DFT-PBE predicts that LaO₄PbSc (#107) has a CBM effective mass of 0.49 m0.
DFT (r2SCAN) predicts that BiLiNa₂O₄ (#187) (remark: doubtful: it includes the strain energy of another functional's geometry) has a formation enthalpy of -1.23 eV/atom.